[HSE06 on r²SCAN geometries] amorphous indium gallium zinc oxide with an atomic ratio of In:Ga:Zn = 1:4:1, O atom (bonded to 1 In and 2 Ga; 3.42 Å from the defect) at interstitial H (charge +1; as a hydroxyl; nearest metals Ga at 2.3 Å, Ga at 2.4 Å, Ga at 2.7 Å, Ga at 3.0 Å and Ga at 3.0 Å) (remark: such values missed their lab check; a learned potential made the glass): ¹⁷O NMR quadrupolar coupling parameter C_Q = 5.75 MHz
[LAK on r²SCAN geometries] amorphous In-Ga-Zn oxide (In:Ga:Zn = 2:1:3), O atom (bonded to 2 In and 2 Zn at 1.97 to 2.26 Å), defect-free, quenched sample 5 (remark: such values missed their lab check; a learned potential made the glass): ¹⁷O NMR quadrupolar coupling parameter C_Q = 1.94 MHz